Al₂TaHf₃C₂ (P-3m1, trigonal), 17% unlike-species pairs, P-3m1 ordering | LAK | near-Fermi-level density of states (DOS, window half-width ≈ 0.4 eV): 0.282 states/eV per atom
PtPd3Fe4 (I4/mmm), spins alternating (100) planes | r²SCAN | near-Fermi-level density of states (DOS, window half-width ≈ 0.4 eV): 0.999 states/eV per atom | largest single-site spin moment (m_max): 2.978 Bohr magnetons
Cu₂GdO₄ (I4₁/a, tetragonal) | GGA-PBEsol | near-Fermi-level density of states (DOS, window half-width ≈ 0.4 eV): 0.399 states/eV per atom | spin polarization P close to the Fermi level: 21.37 % | GH: 54.86 GPa | isotropic Young's modulus in the Voigt–Reuss–Hill (VRH) scheme: 148.5 GPa | elastic stiffness coefficient c11: 221.7 GPa | elastic stiffness coefficient c12: 117.3 GPa
Zn₆NbZr (Cmmm, orthorhombic), P4/mmm atomic arrangement | vdW-DF2 | near-Fermi-level density of states (DOS, window half-width ≈ 0.4 eV): 0.544 states/eV per atom
NbO₂ (C2/m, monoclinic) | LDA (VWN) | near-Fermi-level density of states (DOS, window half-width ≈ 0.4 eV): 0.293 states/eV per atom
MgZn₂Au₈ (C2/m, monoclinic), at the lattice parameters of Au₈Zn₂Ga | LDA | near-Fermi-level density of states (DOS, window half-width ≈ 0.4 eV): 0.260 states/eV per atom
Sn₃V₂Te₁₀ (C2/m, monoclinic) | HSE06+D3(BJ) | near-Fermi-level density of states (DOS, window half-width ≈ 0.4 eV): 0.370 states/eV per atom | spin polarization P close to the Fermi level: 0.27 % | largest single-site spin moment (m_max): 1.972 Bohr magnetons
Co₂RuHf₃ (P-3m1, trigonal) | r²SCAN | near-Fermi-level density of states (DOS, window half-width ≈ 0.4 eV): 0.425 states/eV per atom | spin polarization P close to the Fermi level: 57.25 % | largest single-site spin moment (m_max): 1.407 Bohr magnetons
MoTaTi₂C₃ (P-1, triclinic), (010) in-plane biaxial strain of -0.5% | GGA-PBEsol | near-Fermi-level density of states (DOS, window half-width ≈ 0.4 eV): 0.424 states/eV per atom | strain energy Es: 0.822 meV per atom | mean in-plane stress (negative in compression): -2.328 GPa
Ta3Co4Ge2Si2 (Immm) | BLYP | near-Fermi-level density of states (DOS, window half-width ≈ 0.4 eV): 0.541 states/eV per atom
Ni₃CoGe₂ (P3m1, trigonal), at the lattice parameters of PtNi₃Ge₂ | optPBE-vdW | near-Fermi-level density of states (DOS, window half-width ≈ 0.4 eV): 0.760 states/eV per atom | spin polarization P close to the Fermi level: -4.98 % | largest single-site spin moment (m_max): 0.212 Bohr magnetons
Bi₂Pb₂S₅ (P-3m1, trigonal), 0% unlike-species pairs, P-3m1 ordering | HSE | near-Fermi-level density of states (DOS, window half-width ≈ 0.4 eV): 0.360 states/eV per atom
ordered CdSn₀.₅Ge₀.₅Sb₂ (Ama2, orthorhombic) | r²SCAN | near-Fermi-level density of states (DOS, window half-width ≈ 0.4 eV): 0.232 states/eV per atom
Nb₅B₆ (Cmmm, orthorhombic), (001) in-plane biaxial strain of +1% | GGA-PBEsol | near-Fermi-level density of states (DOS, window half-width ≈ 0.4 eV): 0.286 states/eV per atom | strain energy Es: 3.692 meV per atom | mean in-plane stress (negative in compression): 5.655 GPa
In₂AuCuPd₆ (P-1, triclinic), (001) in-plane biaxial strain of -0.8% | r²SCAN | near-Fermi-level density of states (DOS, window half-width ≈ 0.4 eV): 0.368 states/eV per atom | strain energy Es: 1.742 meV per atom | mean in-plane stress (negative in compression): -2.293 GPa
Al₆N₃As₂Sb (Cm, monoclinic) | GGA-PBEsol | near-Fermi-level density of states (DOS, window half-width ≈ 0.4 eV): 0.146 states/eV per atom